Q: What does SOGGA give for a (11-20) slab of rhombohedral Hf2AlN (R-3m) (slab thickness = 9.5 Å)?
A: The density of states within about 0.2 eV of the Fermi level is 0.426 states/eV per atom.

Q: What does HSE06 give for ζ-V4C3?
A: The density of states within about 0.2 eV of the Fermi level is 0.345 states/eV per atom.

Task: estimate the OFR2 result for hexagonal BaPdP (P6_3/mmc).
Answer: density of states within about 0.2 eV of the Fermi level 0.656 states/eV per atom

Task: estimate the PBEsol result for the (100) surface of HfFe4Ge2 (P42/mnm) (6.9 Å film).
Answer: density of states within about 0.2 eV of the Fermi level 0.833 states/eV per atom, spin polarisation near the Fermi level 6.19 % and largest spin moment on one atom 2.243 μB

Task: estimate the PBEsol result for a (010) slab of orthorhombic IrAg2Zn8 (Immm) (slab thickness = 10.1 Å) (remark: doubtful).
Answer: density of states within about 0.2 eV of the Fermi level 0.299 states/eV per atom

Task: estimate the r²SCAN+rVV10 result for a (100) slab of tetragonal Ti4Fe (I4/m) (slab thickness = 10.6 Å).
Answer: density of states within about 0.2 eV of the Fermi level 1.166 states/eV per atom

Q: What does r2SCAN give for the (101) surface of ScHf4Rh5 (P4/mmm) (6.3 Å film)?
A: The density of states within about 0.2 eV of the Fermi level is 0.740 states/eV per atom.

Task: estimate the r2SCAN result for a (100) slab of tetragonal TiPt8 (I4/mmm) (slab thickness = 4.1 Å).
Answer: density of states within about 0.2 eV of the Fermi level 1.795 states/eV per atom

Task: estimate the LDA result for a (110) slab of tetragonal RhNi4 (I4/m) (slab thickness = 11.9 Å).
Answer: density of states within about 0.2 eV of the Fermi level 1.699 states/eV per atom, spin polarisation near the Fermi level -44.77 % and largest spin moment on one atom 0.768 μB

Task: estimate the LDA result for a film with its surfaces parallel to the (100) planes of LaAg2Zn2 (~8 Å thick, indexed on the ordered crystal's axes, outermost Ag replaced by Hg) (remark: doubtful).
Answer: density of states within about 0.2 eV of the Fermi level 0.650 states/eV per atom

Task: estimate the HSE06 result for a (010) slab of orthorhombic La3NiSi3 (Imm2) (slab thickness = 4.3 Å).
Answer: density of states within about 0.2 eV of the Fermi level 0.798 states/eV per atom

Q: What does MGGAC give for rhombohedral Ca4Au2Ge (R-3m)?
A: The density of states within about 0.2 eV of the Fermi level is 0.261 states/eV per atom.

Q: What does PBEsol give for a film with its surfaces parallel to the (110) planes of ordered Sr0.5Ca0.5Ag (thickness of about 11 Å, with substitution of the outermost Ca by Ba)?
A: The density of states within about 0.2 eV of the Fermi level is 0.830 states/eV per atom.

Q: What does r²SCAN+D3(BJ) give for a nanosheet of monoclinic Hf3Ta2Se10 (C2/m) (2 layers thick)?
A: The density of states within about 0.2 eV of the Fermi level is 0.311 states/eV per atom.

Q: What does AM05 give for a (110) slab of tetragonal Au5Cu (P4/mmm) (slab thickness = 8.1 Å)?
A: The density of states within about 0.2 eV of the Fermi level is 0.297 states/eV per atom.

Task: estimate the r²SCAN+D3(BJ) result for a (110) slab of tetragonal ordered IrIn0.2Ga0.8 (P4/mmm) (slab thickness = 8.5 Å).
Answer: density of states within about 0.2 eV of the Fermi level 0.422 states/eV per atom